Relaxed structures from a DFT study of O on As's site at the As core of the 30° Shockley partial in AlAs (F-43m)

They can include metastable forms and reference structures, such as a clean host or a free molecule. Learned potentials proposed many of the starting structures, and made any amorphous part.

The host after the guest has left (288 Al and 288 As atoms), relaxed in r2SCAN:
576
Lattice="21.4726 -19.6914 0.9582 20.3661 19.6914 -0.876 0 0 16.0645" pbc="T T T"
As 12.511 9.403 -0.373
Al 14.843 10.219 -0.26
Al 28.775 10.262 -0.308
As 17.212 6.133 -0.206
As 24.188 6.139 -0.167
Al 19.533 6.95 -0.169
Al 26.491 6.972 -0.213
As 19.514 9.41 -0.187
As 26.47 9.421 -0.225
Al 21.834 10.231 -0.178
As 14.871 12.692 -0.241
Al 17.207 13.504 -0.163
Al 24.163 13.518 -0.169
As 21.947 2.857 -0.087
Al 17.267 3.673 -0.136
Al 24.246 3.685 -0.1
As 21.844 12.69 -0.145
As 17.265 15.968 -0.082
As 24.2 15.975 -0.089
Al 19.603 16.803 -0.052
Al 22.084 0.402 0.029
As 12.898 -0.443 0.12
Al 15.17 0.388 0.052
Al 26.89 -2.88 0.248
Al 12.978 -2.891 0.281
As 29.336 -6.966 0.392
As 31.689 -3.622 0.404
Al 10.732 -6.202 0.493
Al 31.665 -6.117 0.487
As 10.709 -3.776 0.528
As 8.408 -6.993 0.604
Al 6.153 -2.876 0.731
Al 34.043 -2.829 0.811
As 6.268 -0.413 0.897
As 41.229 -0.422 1.043
Al 3.995 0.419 0.974
Al 38.942 0.418 1.097
As 34.173 -0.368 1.163
As 4.236 2.878 1.212
Al 6.598 3.675 1.281
As 6.652 6.143 1.379
Al 34.54 3.771 1.471
As 34.586 6.209 1.507
Al 9.002 6.915 1.548
As 32.232 3.03 1.647
Al 11.343 10.245 1.611
As 11.386 2.755 1.659
As 13.689 6.097 1.707
Al 29.943 7.029 1.675
As 29.94 9.461 1.681
Al 13.723 3.619 1.78
As 20.709 6.136 1.846
As 27.657 6.153 1.786
Al 16.019 6.93 1.786
Al 23.021 6.955 1.841
As 16.014 9.399 1.759
As 22.992 9.408 1.827
Al 18.342 10.22 1.817
Al 25.305 10.229 1.792
As 18.361 12.684 1.846
As 25.299 12.677 1.826
As 18.468 2.861 1.888
As 25.413 2.86 1.914
Al 20.775 3.68 1.91
Al 27.703 3.7 1.863
Al 20.687 13.508 1.869
As 20.732 15.969 1.948
Al 23.057 16.809 1.934
As 16.377 -0.428 2.048
As 30.071 -0.436 1.98
Al 18.651 0.408 2.033
Al 25.54 0.406 2.048
As 23.249 -0.425 2.057
Al 11.6 0.31 2.09
As 18.748 -16.815 2.194
Al 21.074 -15.985 2.162
As 21.141 -13.525 2.242
Al 21.138 -6.15 2.25
As 21.08 -3.694 2.18
Al 16.453 -2.881 2.19
Al 23.39 -2.881 2.192
Al 16.533 -12.678 2.301
Al 23.47 -12.71 2.255
As 16.533 -10.23 2.325
As 23.489 -10.248 2.283
Al 18.849 -9.417 2.281
Al 25.819 -9.444 2.333
As 18.824 -6.963 2.262
As 25.808 -6.979 2.303
Al 14.199 -6.172 2.33
As 14.167 -3.726 2.265
As 28.089 -3.702 2.288
Al 30.405 -2.851 2.332
Al 32.199 0.678 2.303
Al 11.907 -9.47 2.439
As 11.912 -7.048 2.448
Al 28.134 -6.166 2.376
As 30.494 -10.29 2.47
As 32.838 -6.959 2.522
Al 7.245 -6.201 2.632
Al 9.562 -3.024 2.591
Al 35.179 -6.17 2.716
As 7.239 -3.763 2.715
As 35.236 -3.701 2.795
Al 37.592 -2.89 2.893
As 2.808 -0.417 2.951
Al 0.531 0.42 2.998
Al 7.344 0.403 2.976
As 37.795 -0.431 3.086
As 9.534 -0.626 3.207
Al 35.508 0.388 3.16
As 7.771 2.835 3.298
As 35.66 2.862 3.426
Al 33.434 7.015 3.538
Al 10.168 3.563 3.605
As 10.171 6.058 3.586
As 12.509 9.401 3.639
Al 31.135 3.842 3.691
As 31.105 6.267 3.671
Al 12.501 6.916 3.689
Al 28.775 10.246 3.71
As 14.964 2.845 3.818
As 17.214 6.135 3.808
Al 19.535 6.95 3.845
Al 26.493 6.967 3.799
As 19.512 9.409 3.828
As 26.468 9.414 3.79
Al 14.843 10.217 3.755
Al 21.833 10.229 3.838
As 14.868 12.688 3.774
Al 24.156 13.511 3.846
As 21.949 2.858 3.931
As 28.889 2.866 3.85
Al 17.277 3.675 3.875
Al 24.248 3.683 3.914
As 24.189 6.137 3.85
As 21.837 12.686 3.87
Al 17.202 13.501 3.856
As 17.257 15.965 3.941
As 24.181 15.965 3.923
As 12.962 -0.465 4.048
Al 15.213 0.394 4.029
Al 28.991 0.394 4.024
Al 19.592 16.802 3.97
As 19.804 -0.417 4.064
As 26.698 -0.424 4.08
Al 22.096 0.404 4.059
As 22.213 -16.811 4.163
Al 17.602 -15.983 4.216
Al 24.554 -15.987 4.181
As 17.616 -3.695 4.208
As 24.574 -3.701 4.222
Al 19.916 -2.872 4.181
As 17.67 -13.523 4.292
As 24.625 -13.524 4.265
Al 19.99 -12.701 4.258
Al 26.968 -12.731 4.342
As 20.002 -10.241 4.287
Al 15.379 -9.419 4.347
Al 22.325 -9.428 4.288
As 15.361 -6.973 4.336
As 22.307 -6.968 4.268
Al 24.629 -6.161 4.297
Al 17.666 -6.147 4.275
Al 13.013 -2.919 4.274
Al 26.889 -2.877 4.262
As 26.995 -10.257 4.354
As 13.071 -10.245 4.44
As 29.342 -6.961 4.404
As 31.701 -3.598 4.394
Al 29.33 -9.446 4.455
Al 10.755 -6.302 4.479
Al 31.669 -6.098 4.493
As 10.779 -3.899 4.485
As 8.408 -7.01 4.618
Al 6.126 -2.883 4.747
Al 34.081 -2.866 4.805
Al 32.283 0.677 4.902
As 6.175 -0.422 4.951
Al 3.927 0.429 4.995
As 41.211 -0.424 5.076
Al 38.932 0.417 5.124
As 34.419 -0.446 5.202
As 4.232 2.879 5.229
Al 6.612 3.642 5.315
As 6.656 6.118 5.4
Al 34.575 3.777 5.456
As 34.6 6.215 5.523
Al 9.002 6.907 5.566
Al 11.342 10.243 5.623
As 11.439 2.797 5.671
As 32.29 3.006 5.664
As 13.704 6.125 5.72
Al 29.946 7.03 5.695
As 29.942 9.463 5.709
As 9.599 -0.633 5.791
Al 13.757 3.658 5.792
Al 27.709 3.7 5.837
As 27.66 6.153 5.8
Al 16.031 6.944 5.802
As 16.019 9.409 5.776
As 22.995 9.412 5.843
Al 18.346 10.223 5.834
Al 25.309 10.235 5.806
As 25.307 12.685 5.837
As 18.465 2.863 5.905
As 25.418 2.861 5.928
Al 20.773 3.681 5.925
As 20.709 6.137 5.862
Al 23.021 6.957 5.856
As 18.361 12.685 5.864
Al 20.687 13.508 5.886
As 30.301 -0.359 6.029
Al 11.802 0.367 6.021
As 20.728 15.967 5.966
Al 23.051 16.806 5.95
As 16.348 -0.42 6.072
As 23.257 -0.422 6.09
Al 18.632 0.409 6.056
Al 25.549 0.407 6.07
As 18.743 -16.813 6.206
Al 21.068 -15.981 6.179
As 21.084 -3.69 6.206
Al 16.451 -2.874 6.21
Al 23.395 -2.878 6.213
As 21.14 -13.521 6.259
Al 16.543 -12.672 6.315
Al 23.469 -12.703 6.273
As 16.538 -10.225 6.349
As 23.493 -10.24 6.299
Al 18.852 -9.412 6.302
Al 25.824 -9.435 6.349
As 18.827 -6.959 6.288
As 25.82 -6.966 6.318
Al 14.195 -6.166 6.349
Al 21.141 -6.147 6.271
As 14.164 -3.717 6.289
As 28.123 -3.676 6.295
Al 30.444 -2.809 6.328
Al 28.149 -6.148 6.386
Al 9.595 -3.02 6.438
As 30.493 -10.296 6.484
Al 11.908 -9.464 6.47
As 11.909 -7.039 6.486
As 32.835 -6.959 6.531
Al 7.254 -6.184 6.643
Al 35.181 -6.186 6.738
As 7.264 -3.741 6.713
As 35.237 -3.718 6.82
Al 37.59 -2.893 6.919
Al 7.548 0.331 6.917
As 2.775 -0.422 6.973
Al 0.511 0.424 7.026
As 37.807 -0.432 7.14
Al 35.549 0.45 7.18
As 7.83 2.785 7.31
As 35.683 2.899 7.44
Al 33.44 7.021 7.549
Al 10.199 3.565 7.628
As 10.181 6.061 7.6
Al 31.114 3.797 7.653
As 31.121 6.23 7.682
Al 12.507 6.924 7.706
As 12.512 9.407 7.655
Al 28.776 10.265 7.726
As 14.959 2.857 7.837
As 17.215 6.139 7.826
Al 26.493 6.972 7.809
As 19.515 9.412 7.845
As 26.471 9.422 7.805
Al 14.846 10.217 7.776
As 14.872 12.688 7.797
As 21.947 2.86 7.947
As 28.865 2.896 7.862
Al 17.274 3.678 7.893
Al 24.247 3.687 7.923
As 24.188 6.141 7.866
Al 19.535 6.953 7.862
Al 21.835 10.233 7.854
As 21.843 12.69 7.885
Al 17.207 13.5 7.876
Al 24.162 13.518 7.858
As 24.199 15.972 7.929
Al 15.153 0.402 8.047
Al 29.045 0.453 7.979
As 17.264 15.965 7.962
Al 19.602 16.8 7.993
As 12.878 -0.436 8.098
As 19.784 -0.414 8.088
As 26.763 -0.417 8.083
Al 22.082 0.405 8.078
As 22.21 -16.808 8.178
Al 17.631 -15.971 8.236
Al 24.553 -15.985 8.198
As 17.603 -3.688 8.233
As 24.592 -3.691 8.238
Al 19.906 -2.869 8.202
As 17.679 -13.514 8.31
As 24.624 -13.523 8.28
Al 19.998 -12.694 8.277
As 20.009 -10.236 8.306
Al 22.331 -9.422 8.305
As 22.316 -6.962 8.285
Al 24.639 -6.153 8.311
Al 17.658 -6.141 8.295
Al 12.98 -2.89 8.278
Al 26.912 -2.875 8.269
Al 26.969 -12.733 8.354
As 26.995 -10.259 8.367
Al 15.374 -9.411 8.367
As 15.35 -6.962 8.362
As 29.339 -6.964 8.418
As 31.686 -3.615 8.408
As 13.064 -10.233 8.473
Al 29.33 -9.449 8.469
Al 10.733 -6.2 8.48
Al 31.667 -6.116 8.51
As 10.716 -3.772 8.468
As 8.41 -6.989 8.632
Al 6.148 -2.867 8.754
Al 34.049 -2.905 8.813
As 6.23 -0.409 8.883
Al 3.966 0.422 8.967
As 34.321 -0.432 9.139
As 41.229 -0.427 9.12
Al 38.952 0.419 9.163
As 4.246 2.875 9.233
Al 6.631 3.628 9.311
As 6.663 6.11 9.402
Al 34.606 3.789 9.471
As 34.596 6.22 9.54
Al 32.257 0.672 9.558
Al 9.006 6.908 9.577
Al 11.344 10.241 9.641
As 11.435 2.804 9.698
As 32.279 3.047 9.68
As 13.705 6.129 9.738
Al 29.952 7.027 9.701
As 29.942 9.466 9.719
As 9.456 -0.553 9.752
Al 13.746 3.66 9.814
As 27.66 6.166 9.816
Al 16.031 6.946 9.821
As 16.022 9.412 9.796
Al 25.308 10.24 9.821
As 18.456 2.862 9.923
As 25.412 2.864 9.941
Al 20.766 3.68 9.94
Al 27.692 3.717 9.861
As 20.707 6.137 9.878
Al 23.018 6.959 9.871
As 22.995 9.413 9.858
Al 18.35 10.226 9.851
As 18.369 12.689 9.883
As 25.307 12.689 9.851
Al 20.697 13.512 9.904
As 20.75 15.972 9.985
Al 23.081 16.811 9.964
As 16.289 -0.411 10.097
As 23.272 -0.419 10.093
As 30.195 -0.41 10.085
Al 11.635 0.353 10.072
Al 18.589 0.407 10.072
Al 25.569 0.412 10.069
As 18.754 -16.812 10.23
Al 21.079 -15.981 10.201
As 21.087 -3.688 10.219
Al 16.417 -2.865 10.228
Al 23.4 -2.875 10.225
As 21.144 -13.521 10.277
Al 16.547 -12.67 10.332
Al 23.473 -12.704 10.291
As 23.495 -10.241 10.316
Al 18.853 -9.411 10.317
As 18.828 -6.958 10.301
As 25.82 -6.968 10.334
Al 21.143 -6.145 10.285
As 14.12 -3.688 10.31
As 28.117 -3.684 10.316
As 16.537 -10.223 10.364
Al 25.826 -9.436 10.362
Al 28.149 -6.158 10.405
Al 14.173 -6.138 10.368
Al 30.45 -2.877 10.37
As 30.494 -10.295 10.498
Al 11.889 -9.404 10.486
As 11.866 -6.959 10.508
Al 9.544 -2.851 10.455
As 32.835 -6.961 10.551
Al 7.251 -6.17 10.656
As 7.264 -3.735 10.723
Al 35.178 -6.18 10.754
As 35.226 -3.703 10.836
Al 37.586 -2.897 10.932
Al 7.547 0.371 10.888
As 2.852 -0.417 10.992
As 37.754 -0.429 11.141
Al 0.565 0.417 11.053
Al 35.494 0.464 11.189
As 7.809 2.818 11.335
As 35.674 2.903 11.463
Al 10.182 3.579 11.637
As 10.179 6.072 11.619
Al 33.438 7.031 11.566
Al 31.084 3.809 11.711
As 31.118 6.237 11.698
Al 12.507 6.925 11.724
As 12.513 9.409 11.673
Al 28.777 10.276 11.739
As 17.212 6.134 11.844
Al 26.489 6.982 11.827
As 26.472 9.432 11.821
Al 14.845 10.225 11.792
As 14.869 12.699 11.815
As 14.947 2.856 11.858
As 28.843 2.9 11.883
Al 17.266 3.673 11.913
Al 24.239 3.69 11.939
As 24.187 6.144 11.88
Al 19.533 6.951 11.88
As 19.517 9.411 11.862
Al 21.838 10.233 11.871
As 21.851 12.692 11.903
Al 17.207 13.507 11.89
Al 24.172 13.522 11.877
As 21.941 2.859 11.959
As 17.263 15.972 11.977
As 24.217 15.978 11.952
Al 19.606 16.803 12.004
As 19.777 -0.416 12.084
As 26.732 -0.424 12.104
Al 15.082 0.401 12.086
Al 22.075 0.404 12.075
Al 28.996 0.464 12.064
As 22.225 -16.812 12.195
Al 24.568 -15.993 12.207
As 17.594 -3.688 12.238
Al 19.899 -2.871 12.21
As 12.781 -0.42 12.15
Al 17.633 -15.972 12.254
As 17.676 -13.516 12.327
As 24.63 -13.529 12.295
Al 19.998 -12.697 12.293
As 20.009 -10.239 12.32
Al 22.331 -9.425 12.321
As 22.315 -6.965 12.299
Al 24.637 -6.158 12.328
Al 17.653 -6.141 12.305
As 24.588 -3.695 12.253
Al 12.935 -2.866 12.314
Al 26.907 -2.883 12.294
Al 26.973 -12.733 12.358
As 26.996 -10.259 12.379
Al 15.372 -9.406 12.378
As 15.343 -6.958 12.366
As 29.337 -6.967 12.438
As 31.684 -3.627 12.447
As 13.057 -10.22 12.471
Al 29.33 -9.453 12.485
Al 10.693 -6.101 12.519
Al 31.666 -6.129 12.534
As 10.632 -3.645 12.526
As 8.401 -6.975 12.649
Al 6.176 -2.877 12.772
Al 34.044 -2.898 12.843
As 6.361 -0.42 12.909
Al 4.069 0.413 12.992
As 41.212 -0.421 13.118
As 34.287 -0.421 13.165
Al 38.919 0.419 13.174
As 4.255 2.875 13.25
Al 6.616 3.671 13.322
As 6.659 6.141 13.418
Al 34.594 3.785 13.506
As 34.591 6.217 13.552
Al 9.006 6.915 13.597
Al 32.239 0.674 13.707
As 11.402 2.79 13.713
As 32.264 3.052 13.714
Al 29.945 7.034 13.722
As 29.939 9.47 13.729
Al 11.345 10.242 13.661
Al 13.727 3.643 13.834
As 13.697 6.116 13.758
As 27.654 6.17 13.83
Al 16.024 6.939 13.836
As 16.019 9.407 13.809
Al 25.31 10.241 13.841
As 18.458 2.86 13.939
Al 27.677 3.723 13.894
As 20.708 6.135 13.895
Al 23.02 6.958 13.889
As 22.997 9.413 13.876
Al 18.347 10.224 13.865
As 18.369 12.687 13.895
As 25.311 12.691 13.875
Al 20.697 13.512 13.917
As 25.399 2.863 13.953
Al 20.768 3.678 13.958
As 20.752 15.973 13.996
Al 23.082 16.813 13.979
As 16.301 -0.417 14.092
As 23.244 -0.426 14.095
As 30.164 -0.421 14.11
Al 18.598 0.404 14.075
Al 25.529 0.41 14.083
As 18.748 -16.814 14.248
Al 21.079 -15.987 14.214
As 21.08 -3.694 14.227
Al 16.415 -2.87 14.237
Al 23.391 -2.881 14.238
Al 11.59 0.348 14.183
As 21.143 -13.526 14.292
Al 16.543 -12.674 14.349
Al 23.473 -12.709 14.304
As 23.493 -10.246 14.331
Al 18.851 -9.415 14.33
As 18.825 -6.962 14.31
Al 21.139 -6.15 14.298
As 14.118 -3.697 14.314
As 28.108 -3.689 14.34
As 16.535 -10.227 14.372
Al 25.824 -9.441 14.377
As 25.816 -6.973 14.35
Al 28.144 -6.162 14.425
Al 14.173 -6.144 14.378
Al 30.44 -2.884 14.408
As 30.495 -10.29 14.518
Al 11.887 -9.406 14.488
As 11.864 -6.96 14.497
As 32.836 -6.961 14.573
Al 9.562 -2.844 14.647
Al 7.255 -6.167 14.683
Al 35.175 -6.166 14.774
As 7.271 -3.728 14.763
As 35.216 -3.687 14.866
Al 37.578 -2.889 14.948
As 2.87 -0.413 14.984
Al 0.575 0.416 15.042
Al 7.49 0.401 14.979
As 37.721 -0.421 15.157
As 9.647 -0.525 15.296
Al 35.44 0.454 15.277
As 7.768 2.852 15.345
As 35.658 2.901 15.495
As 10.172 6.064 15.638
Al 33.431 7.015 15.582
Al 10.153 3.567 15.652
As 31.106 6.24 15.71
Al 12.5 6.918 15.742
Al 31.074 3.811 15.756
As 14.952 2.842 15.872
As 28.83 2.892 15.893
As 19.79 -0.419 16.092
As 26.681 -0.427 16.102
Al 28.943 0.449 16.071
As 22.224 -16.814 16.209
Al 24.566 -15.994 16.221
As 17.602 -3.695 16.243
Al 19.905 -2.873 16.222
Al 17.616 -15.976 16.273
As 17.67 -13.519 16.343
As 24.629 -13.53 16.31
Al 19.993 -12.701 16.308
As 20.005 -10.242 16.334
Al 22.327 -9.429 16.335
As 22.308 -6.97 16.314
Al 24.63 -6.163 16.344
Al 17.657 -6.147 16.316
As 24.575 -3.702 16.267
Al 26.969 -12.726 16.379
As 26.993 -10.255 16.399
Al 15.373 -9.417 16.39
As 15.35 -6.971 16.371
As 13.06 -10.239 16.467
Al 29.329 -9.449 16.503
